First-principles data

Formula  Symmetry  Theory  avg. Bader vol. (Zr) [Å³]  avg. Bader vol. (V) [Å³]  avg. Bader vol. (Ir) [Å³]
ZrVIr  No. 38  r²SCAN  14.3  13.6  21.8